First-principles data

Ba3Sr3Sn2PbGe3 (#5) | TM (remark: doubtful: it includes the strain energy of another functional's geometry) | energy relative to the composition-weighted average of BaSrSnGe and BaSrPbGe in their Amm2 forms 0.864 meV per atom